{"compound": "Rh5Ge2Si", "space_group": "Pbam, #55", "system": "(100)-oriented surface, 13.4 Å film", "method": "r2SCAN", "average nearest-neighbour interatomic distance [Å]": 2.417, "distance between the top and bottom atomic planes of the slab [Å]": 12.34, "shortest interatomic distance [Å]": 2.322}
{"compound": "B8 aluminum arsenide", "system": "Na_Al defect, 4.17% Na", "method": "HSE06", "DOS near E_F (about ±0.4 eV) [states/eV per atom]": 0.234}
{"compound": "Zr3Fe2Cu", "space_group": "P4/mmm", "system": "(110) surface, 8.8 Å film", "method": "SCAN+rVV10", "remark": "doubtful: it includes the strain energy of another functional's geometry", "surface energy γ [J m⁻²]": 2.10}
{"compound": "RuPb8", "space_group": "P-62m", "method": "MACE-MPA-0 (machine-learned potential)", "elastic stiffness coefficient c44 [GPa]": 10.91, "Γ-point frequency of the computational cell's topmost phonon branch [cm⁻¹]": 117.2, "VRH Poisson's ratio": 0.400, "aggregate compressional wave velocity V_P [km/s]": 2.148, "transverse elastic wave velocity in the polycrystal [km/s]": 0.879, "Debye temperature from elastic wave velocities [K]": 96.33}
{"compound": "orthorhombic copper germanate", "system": "P_O defect (3-fold site), 1 in 24", "method": "optB88-vdW", "remark": "not the ground state; doubtful", "theoretical HOMO-LUMO gap [eV]": 0.000}
{"compound": "Pd4Nb", "space_group": "I4/m, #87", "system": "neutral Vac_Pd defect, 40-atom cell, Nb-rich", "method": "HSE06", "remark": "doubtful: it includes the strain energy of another functional's geometry", "ΔE_f [eV]": 1.34}
{"compound": "TaVCSi", "space_group": "P-3m1, #164", "system": "N_C defect (next to 6 V), 1 in 8", "method": "r2SCAN", "a [Å]": 3.082, "lattice parameter c [Å]": 12.12, "average bond length at the dopant site (6 nearest neighbors) [Å]": 2.064, "atomic volume change ΔΩ/Ω_0 [%]": -0.140}
{"compound": "In3Ga4P5As2", "space_group": "R3m", "method": "r2SCAN", "theoretical maximum gap around the Fermi energy [eV]": 0.704, "theoretical HOMO-LUMO gap [eV]": 0.704}
{"compound": "MnSc2S4", "space_group": "I4_1/amd, #141", "system": "In_Sc defect, 1 in 8", "method": "HSE06", "remark": "not the ground state; doubtful: it includes the strain energy of another functional's geometry", "substitution energy E_sub [eV]": 3.93}
{"compound": "PbTe2", "space_group": "Pa-3, #205", "system": "(001)-oriented surface, 15.3 Å film", "method": "PBEsol", "ionization energy [eV]": 4.26}
{"compound": "ScNbRuRh", "space_group": "F-43m", "system": "(110) surface, 11.2 Å film", "method": "r²SCAN+D3(BJ)-ATM", "vacuum work function [eV]": 4.22}
{"compound": "tungsten digermanide", "space_group": "Pnma, #62", "system": "(001)-oriented surface, 12.8 Å film", "method": "PBEsol", "DOS near E_F (about ±0.2 eV) [states/eV per atom]": 0.355}
{"compound": "ZnRhSr", "space_group": "Pnma, #62", "method": "optB88-vdW", "remark": "doubtful: it includes the strain energy of another functional's geometry", "E_f [eV/atom]": -0.42}
{"compound": "ordered Cs1.5Rb0.5CdPb", "space_group": "Pm, #6", "method": "r2SCAN", "theoretical maximum gap around the Fermi energy [eV]": 0.453, "theoretical HOMO-LUMO gap [eV]": 0.453}
{"compound": "Ir4Mg2CdSi", "space_group": "Fmm2", "method": "r²SCAN+SOC", "remark": "doubtful: it includes the strain energy of another functional's geometry", "E_mix (ref. Ir4Cd3Si and Ir4Mg3Si, both I4/mmm) [meV atom⁻¹]": -25.94}
{"compound": "AuCu2Y3", "space_group": "P4/mmm, #123", "method": "r2SCAN", "V/N [Å3/atom]": 21.6}
{"compound": "BiCuSeTe", "space_group": "R-3m, #166", "method": "SevenNet-0+D3(BJ) (machine-learned potential)", "remark": "without LO-TO splitting", "top zone-centre optical mode [cm⁻¹]": 175}
{"compound": "diphosphorus trisulfide", "space_group": "Pmn2_1, #31", "system": "As_P defect, 1 in 16", "method": "HSE06+D3", "a [Å]": 10.62, "b lattice parameter [Å]": 5.327, "lattice parameter c [Å]": 4.558, "average bond length at the dopant site (3 nearest neighbors) [Å]": 2.261, "atomic volume change ΔΩ/Ω_0 [%]": 0.489}
{"compound": "PdAsO4", "space_group": "I41md", "system": "(110) surface, 6.9 Å film", "method": "LDA", "vacuum work function [eV]": 7.47}
{"compound": "Cr3Si-type PtMo3", "system": "As_Pt defect, 1 in 8", "method": "PBEsol", "DOS near E_F (about ±0.4 eV) [states/eV per atom]": 0.895}
{"compound": "W3V13", "space_group": "Amm2, #38", "system": "Ti_W defect (next to 12 V and 2 W), 1 in 6", "method": "r2SCAN", "substitution energy E_sub [eV]": 0.45}
{"compound": "BeHgZnTe3", "space_group": "Imm2", "method": "HSE06", "E_f [eV/atom]": -0.42}
{"compound": "BiPtBaO6", "space_group": "P312, #149", "system": "neutral H_i defect, 27-atom cell", "method": "HSE03+SOC", "DOS near E_F (about ±0.4 eV) [states/eV per atom]": 0.291}
{"compound": "Pd7B3", "space_group": "P6_3mc, #186", "system": "neutral B_i defect, 40-atom cell", "method": "r2SCAN", "DOS near E_F (about ±0.4 eV) [states/eV per atom]": 0.319}